Computed values

1. the reaction AlI2* + CuI* → AlI3* + Cu* on Al-terminated θ-CuAl2(001): harmonic transition-state theory on RPBE//rev-vdW-DF2 (remark: the saddle is only one stage's, and another may be higher; DFT didn't follow the whole path) log10 of the site-normalized forward rate constant in s⁻¹ at unit coverages, 200 °C 6.4, log10 of the site-normalized forward rate constant in s⁻¹ at unit coverages, 300 °C 7.4, log10 of the site-normalized forward rate constant in s⁻¹ at unit coverages, 400 °C 8.1